First-principles data

TiCp(NMe2)3 adsorbed on bare C54-TiSi2(001), adsorbed without dissociation, 0.64/nm² | r2SCAN+rVV10 (remark: the thin slab distorts; the surface is metastable, as it has a lower form) | deformation energy of the substrate 0.05 eV | ΔE_def of the adsorbate 0.19 eV | adsorbate-surface interaction energy relative to the deformed fragments -1.68 eV | nonlocal correlation contribution to the adsorption energy (dispersion) -0.80 eV